First-principles data

Si5GeSn4 (space group #119), at 8 GPa by PBEsol0+SOC → calculated band gap 1.2 eV
SrSnP2O8 (space group C2/m) by QSGW → calculated band gap 8.1 eV; vs experiment: SrSnP2O8 (phase not stated): optical gap 3.76 eV (UV absorption edge, UV-Vis absorption)
Zr2Se (space group #164), fixed Zr2S cell by LDA → calculated band gap 0.0 eV
Al2In2AsBi3 (space group Pmm2) by r2SCAN → calculated band gap 0.0 eV